formula  symmetry  system  functional  remark  result
aqueous cleavage of the Si-H bond of Si-H at a corner of a ten-atom cage cut from silicon and capped with H, as on a (111) face (a cluster model of silicon) by HF2⁻ with NH4⁺  -  with 3 extra waters treated explicitly, 1 mol L⁻¹ preassembled etchant, direct pathway involving no adduct  ωB97M-V/SMD//B3LYP-D4  this method missed its lab check  relative electronic energy of the pre-reactive complex (separated reactants set to zero) -20.8 kJ/mol; electronic energy of the transition state relative to the separated reactants (Si-F forms, Si-H breaks and H transfer) 79.3 kJ/mol; electronic energy of the product complex relative to the isolated reactants -42.1 kJ/mol
In-Zn-O in the amorphous phase (In:Zn at. ratio 1:2)  -  O atom (bonded to 3 In and 2 Zn; 3.19 Å from the defect) at an O vacancy (charge +2; the missing O was bonded to 2 In and 1 Zn; nearest metals In at 2.1 Å, Zn at 2.2 Å, In at 2.3 Å, Zn at 2.6 Å and Zn at 3.2 Å)  LAK on r2SCAN geometries  such values missed their lab check; a learned potential made the glass  ¹⁷O quadrupole coupling C_Q (eQV_zz/h) -3.24 MHz
α-In2Se3-type Al2SSe2 QL, atomic order Se-Al-S-Al-Se (bottom first)  -  optimized from a polar initial structure, lower metal tetrahedrally and upper metal octahedrally coordinated  DFT (PBEsol)  not checked against measurements  valence band edge referenced to the upper vacuum level -6.441 eV; CB edge position vs. top vacuum level -4.894 eV
gas-phase reaction Si(CH3)2(N(CH3)2)(OH) + H2O = Si(CH3)(N(CH3)2)(OH)2 + CH4  -  -  ωB97M-V//ωB97X-D3(BJ)  -  Eckart tunneling correction factor for the highest transition state at 100 °C 3.7; Eckart tunneling correction factor for the highest transition state at 200 °C 2.1; Eckart tunneling correction factor for the highest transition state at 300 °C 1.6; Eckart tunneling correction factor for the highest transition state at 400 °C 1.4
Na at the Cu Σ3 (111)[1-10] symmetric tilt GB (fcc)  -  A = 0.66 nm² per solute  DFT (PBEsol)  the same calculation in r2SCAN missed its lab check  energy change on moving the solute from a substitutional site in bulk Cu to the most stable segregation site 0.00 eV
amorphous In-Zn oxide (In:Zn = 5:1)  -  O atom (bonded to 3 In and 1 Zn; 2.68 Å from the defect) at an O vacancy with one H 2.3 Å away (charge -1; as H on metal; the missing O was bonded to 1 In and 2 Zn; the metals nearest to the vacant site are Zn at 1.5 Å, Zn at 1.6 Å, In at 1.8 Å, In at 3.0 Å and In at 3.7 Å)  LAK on r2SCAN geometries  such values missed their lab check; a learned potential made the glass; it may ionize in a larger cell; metals trap two of the electrons, and in HSE06 such forms are almost never as stable as charge +1  ¹⁷O quadrupole coupling C_Q (eQV_zz/h) -2.05 MHz
hexagonal zinc oxide  P63mc, #186  Cd_Zn at an (a+c)-type threading mixed dislocation, Burgers vector b = 1/3⟨11-23⟩, ξ ∥ [0001], glide plane (1-100), most stable core structure found, defect spacing of 10.4 Å along the dislocation line  r2SCAN meta-GGA  this method missed its lab check in Si; may not be converged with the cell's size  Eb to the dislocation (q = 0, Eb > 0 attractive) 0.57 eV
W vacancy near the interface of h-BN on single-layer WSe2  -  z = 3.2 Å into the ML WSe2 from interface 2, site with 6 Se nearest neighbours  HSE06+D3(BJ)  one site in one model; one charge is only metastable; includes a wider rearrangement of the stack; the carrier is trapped on other atoms nearby; not converged with the cell's size; this method missed its lab check  frozen-geometry -2 → -3 transition level above the valence-band top of monolayer WSe2 1.97 eV; Franck-Condon shift in the final state of the -2 → -3 charge transition 0.08 eV; frozen-geometry -3 → -2 transition level above the valence-band top of monolayer WSe2 1.79 eV; Franck-Condon shift in the final state of the -3 → -2 charge transition 0.10 eV; mass-weighted distortion ΔQ (-2/-3) 3.6 amu^½ Å
monoclinic hafnium oxide  -  S-Si pair (S_O–Si_Hf), charge 0, on the O site with 4 Hf at 2.14 to 2.25 Å, atom: Si with 4 O at 1.67 to 1.84 Å and 1 S at 2.20 Å, part of the defect  PBEsol ΔSCF on r2SCAN geometries  such values missed their lab check; the frozen core may make Si's shifts 10 to 20% too large  Si 2p XPS chemical shift vs. Si on the Hf site (q = 0) -0.28 eV
amorphous Ga-Zn oxide (Ga:Zn = 1:1)  -  O atom (neighbours Ga at 1.89 Å (which has 4 O), Ga at 1.90 Å (4 O), Ga at 1.99 Å (4 O), Zn at 2.48 Å (4 O); 2.62 Å from the defect) at an O vacancy (charge +2; the missing O was bonded to 1 Ga and 3 Zn; nearest metals Ga at 2.2 Å, Zn at 2.7 Å, Zn at 2.8 Å, Zn at 2.8 Å and Zn at 3.1 Å), 1 eV broadening, energy scale calibrated to ZnO's measured peak  r2SCAN with half a core hole  such values missed their lab check; a learned potential made the glass; includes a lasting rearrangement of the glass  photon energy at which the O K-edge absorption cross section first reaches 0.25 Mb 533.19 eV; intensity-weighted mean energy of the O K-edge absorption (528–548 eV) 538.70 eV; location of the 1st of 2 maxima in the O K-edge absorption cross-section 535.3 eV; energy of the 2nd of 2 maxima in the oxygen K-edge X-ray absorption spectrum 537.4 eV
(110)-oriented InAs with a clean surface  -  etch step (*As)2(*AsH)InBr → the surface without it + InBr(g) (InBr leaving; once the site has reacted with 1 HBr), surface area of 1.57 nm² per cell  rev-vdW-DF2//r2SCAN+rVV10  not checked against measurements; the products lie above the transition state; the saddle covers only part of the step  kinetic barrier 1.71 eV; Ea,overall (largest rise from any state to a later one, incl. desorption) 1.94 eV
hexagonal boron nitride  -  Si-vacancy pair (Si_B–V_B), at the measured lattice, charge -3, spin 1/2, about C1 symmetry, nucleus: N with 2 B at 1.44 to 1.57 Å and 1 Si at 1.69 Å, part of the defect, 1.69 Å from the atom with the most spin  DD-PBE0 on HSE06 geometries  -  isotropic ¹⁴N hfcc 24.9 MHz; nitrogen-14 anisotropic hyperfine parameter (A∥ − a)/2 4.29 MHz; ¹⁴N NQCC -3.33 MHz; atomic spin population (Voronoi partitioning) 0.075 electrons